Computed values

## WTa₂Ti in P4/mmm, on the lattice of TiTa2Cr
HSE06 results
lowest zone-center optical phonon frequency (negative if imaginary): 84.60 cm-1

## AlSc₂Rb₃Sb₃H₃ in R3
WC results
formation energy from the elements: -0.40 eV atom⁻¹

## CuAg₂SiTe₄ in I-42m, +2% uniaxial strain along [001]
r²SCAN-L results
near-Fermi-level density of states (DOS, window half-width ≈ 0.2 eV): 0.502 states/eV per atom

## Sc3ZnO in P63/m
r2SCAN results
formation energy from the elements: -1.45 eV atom⁻¹

## K₂RbFrOBr₂ in I4mm
PET-MAD-S 1.6 (machine-learned potential) results
G_VRH: 7.04 GPa
aggregate Young's modulus Y (VRH): 17.74 GPa
elastic tensor component C11: 27.27 GPa
elastic tensor component C12: 8.94 GPa
elastic tensor component C13: 5.85 GPa
elastic tensor component C33: 17.93 GPa

## Tl₃NaBr₄ in Cmmm, +1% uniaxial strain along [010]
MACE-MPA-0 (machine-learned potential) results
E_strained − E_unstrained: 0.359 meV atom⁻¹
σ_uniaxial (tensile > 0): 0.311 GPa

## Cd₅Hg₃S₈ in R3m
MS-B86bl results
electron effective mass m*: 0.08 m_0

## NiFePt₂Ca₄N₂ in I4/mmm
r2SCAN results
near-Fermi-level density of states (DOS, window half-width ≈ 0.2 eV): 0.257 states/eV per atom
near-EF spin polarization: 59.60 %
maximum spin magnetic moment on a single atom: 2.224 μ_B

## Ti2InC in P63/mmc, -0.75% uniaxial strain along [0001]
HSE06 results
near-Fermi-level density of states (DOS, window half-width ≈ 0.2 eV): 0.220 states/eV per atom
E_strained − E_unstrained: 0.728 meV atom⁻¹
σ_uniaxial (tensile > 0): -1.998 GPa

## GaNiMg₄ in I422
HSE06 results
incompressibility: 60 GPa

## Al₂Ga₂PSb₃ in Fmm2
WC results
cell volume per atom: 26.5 Å3/atom

## Hg₃ZnTe₄ in R3m
LDA results
theoretical band gap: 0.00 eV

## VTaCN in P6₃mc
MACE-MPA-0 (machine-learned potential) results
incompressibility: 275 GPa

## Bi2SeS in R3m
optB88-vdW results
near-Fermi-level density of states (DOS, window half-width ≈ 0.2 eV): 0.392 states/eV per atom
average Fermi velocity: 7.010 10⁵ m/s

## SnHgK₂Te₄ in I-42m
PBEsol results
cell volume per atom: 33.1 Å3/atom

## Ac₂SeSBr₂ in P-4m2, +0.5% biaxial strain in the (001) plane
r²SCAN+D3(BJ) results
cell volume per atom: 32.6 Å3/atom